First-principles data

formula & system & theory & Bader charge of the Ni atom [e] & total Bader charge of the ligands [e] & outward displacement of the Ni atom [Å] & length of the Ni atom's shortest bond to the surface [Å] & number of the Ni atom's remaining bonds to the surface \\
\hline
(10-14) surface of NiCl2 with one extra NiCl2 unit & added Ni atom (originally bonded to 4 Cl) carrying 1 TMEDA (TMEDA = tetramethylethylenediamine), cell area 1.44 nm² & r2SCAN+rVV10 & 1.09 & 0.30 & 0.49 & 2.29 & 2 \\